Computed values

[optB88-vdW] PdPtSe2S2, two-dimensional (2D) nanosheet, +2.25% uniaxial strain along a shortest lattice vector: strain-induced change in total energy = 3.985 meV/atom, in-plane uniaxial stress (+ tensile, − compressive) = 1.073 N/m
[MACE-MPA-0 (machine-learned potential)] WMoO6 (Imma), +1.5% uniaxial strain along [010], other dimensions held: strain-induced change in total energy = 4.513 meV/atom, longitudinal stress in uniaxial tension (+) or compression (−) = 6.514 GPa